## hexagonal Te2V (No. 187), (0001) biaxial strain, ε∥ = +2%, ε⊥ = 0
DFT-LDA results
largest local magnetic moment (spin contribution): 1.120 μB

## cubic BiFeO6PbSr (No. 216)
PBEsol+U results
remark: not the ground state
largest local magnetic moment (spin contribution): 4.349 μB

## monoclinic Fe2O7P2 (No. 12)
GAM results
largest local magnetic moment (spin contribution): 3.669 μB

## MgMn3SeTe3 (C2)
LC-ωPBE results
largest local magnetic moment (spin contribution): 4.456 μB

## trigonal CuIO6Sr (No. 149)
AM05 results
largest local magnetic moment (spin contribution): 0.000 μB

## Sr2MnTeO6 (Fm-3m)
TASK results
remark: not the ground state
largest local magnetic moment (spin contribution): 4.504 μB

## tetragonal CsLiMnTe2 (No. 119), under biaxial strain of +0.8% in the (001) plane
LDA+U+SOC results
remark: not the ground state
largest local magnetic moment (spin contribution): 4.525 μB
largest orbital moment magnitude on any atom: 0.018 μB

## Sc2CrAuC (P4/mmm), at 4 GPa
r2SCAN+SOC results
remark: doubtful: differences from other cells or methods may come from unequal k-meshes, smearings or other settings
largest local magnetic moment (spin contribution): 2.770 μB

## tetragonal C5CuFeN6O (No. 107), under biaxial strain of +2.4% in the (001) plane
WC results
largest local magnetic moment (spin contribution): 0.640 μB

## trigonal Mn2MoO6 (No. 162)
hybrid DFT (HSE06) results
largest local magnetic moment (spin contribution): 2.902 μB

## Cs2CuF6K double perovskite, under biaxial strain of -2.4% in the (111) plane
r2SCAN+rVV10 results
largest local magnetic moment (spin contribution): 1.232 μB
E(ε) − E(0): 4.500 meV atom⁻¹
average in-plane stress (tensile positive): -1.756 GPa

## tetragonal Cl4CuSr (No. 140)
HSEsol results
remark: not the ground state
largest local magnetic moment (spin contribution): 0.633 μB

## CaMnF6 (R-3), +1% biaxial strain in the (0001) plane
DFT (PBEsol) results
largest local magnetic moment (spin contribution): 2.477 μB
E(ε) − E(0): 0.095 meV atom⁻¹
average in-plane stress (tensile positive): 0.119 GPa

## CaCoF6 (R-3m), on the lattice of BaCoF6
DFT (r2SCAN) results
largest local magnetic moment (spin contribution): 3.472 μB

## Ba2SrMn2O8 (R-3m), +1.5% biaxial strain in the (0001) plane
r2SCAN+rVV10 results
largest local magnetic moment (spin contribution): 1.538 μB
E(ε) − E(0): 2.858 meV atom⁻¹
average in-plane stress (tensile positive): 2.006 GPa

## monoclinic Br4I2Rb2V (No. 12)
DFT (r2SCAN) results
largest local magnetic moment (spin contribution): 1.118 μB